Computed values

At the ωB97M-V/SMD//B3LYP-D4 level, the third transition state in the aqueous cleavage of the W-O bond of WO2(OH)-OWO2OH (a cluster model of WO3) by Cl⁻ (3 further explicit waters, etchant at 1 mol/L, a path on which the metal first binds the new group; at this point: W-O breaks) shows an intrinsic atomic orbital partial charge on the central tungsten atom of 1.98 e and a q_IAO(leaving O) of -0.82 e.